DFT results

| Crystal | Space group | Theory | Mean distance from Ba to its 15 nearest neighbours [Å] | Mean distance from Sr to its 15 nearest neighbours [Å] |
|---|---|---|---|---|
| BaSr3Au4Sn2 | C2 | r2SCAN | 3.670 | 3.647 |